Computed values

Formula  Symmetry  System  Method  B<sub>0</sub> [GPa]  measured
ordered ScAs<sub>0.5</sub>P<sub>0.5</sub>  P4/mmm, no. 123  -  LDA  104  -
NiAs-type PtSn  -  under 4 GPa  PET-OMAD-S (machine-learned potential)  157  -
RuCoNiAl3  P4mm  -  GGA-PBEsol  192  -
AlB<sub>2</sub>N<sub>2</sub>P  I-4m2, no. 119  +2.4% (001) biaxial strain  GGA-PBEsol  192  -
ordered Sc<sub>0.5</sub>In<sub>0.5</sub>N  P3m1, no. 156  -  GGA-PBEsol  140  -
aluminum antimonide  -  +1.5% (001) biaxial strain  GGA-PBEsol  50  unstrained AlSb (zincblende, F-43m): bulk modulus 57 GPa (EDXD)
Au-Pd-In compound AuPd<sub>2</sub>In  P3m1, no. 156  -  GGA-PBEsol  142  -
Ni3S2  R32  -  GGA-PBEsol  148  -
In<sub>2</sub>AlAs<sub>2</sub>Sb  I-4m2, no. 119  -  MACE-MPA-0 (machine-learned potential)  53  -
AlB2-type zirconium diboride  -  under 5 GPa  PET-OMAD-S (machine-learned potential)  234  ZrB2 (P6/mmm) at ambient pressure: bulk modulus 218 GPa
CsCl-type ScIr  -  -  PET-OMAD-S (machine-learned potential)  164  -
LiZnGe  P63mc  -  MACE-MPA-0 (machine-learned potential)  47  -
B2 CaCd  -  -  GGA-PBEsol  36  -
3R-calcium disilicide  -  -  GGA-PBEsol  65  -
fcc lead  -  under 4 GPa  PET-OMAD-S (machine-learned potential)  61  Pb (Fm-3m) at ambient pressure: bulk modulus 45.8 GPa
SnSi3  P-4m2  -  PET-OMAD-S (machine-learned potential)  71  -